## B<sub>2</sub>AsSb(11-20) surface in R3m, film 5.3 angstroms in thickness
PBEsol results
γ<sub>surf</sub>: 1.4 J m-2

## Zn<sub>2</sub>SSe(11-20) surface in P3m1, film 7.9 angstroms in thickness
LDA results
γ<sub>surf</sub>: 0.5 J m-2

## cadmium stannate(0 1 0) surface in Pbam, film 5.0 angstroms in thickness
CHGNet 0.3.0+D3(BJ) (machine-learned potential) results
γ<sub>surf</sub>: 1.0 J m-2

## In<sub>2</sub>NP(11-20) surface in P3m1, film 3.9 angstroms in thickness
PW91 results
γ<sub>surf</sub>: 0.4 J m-2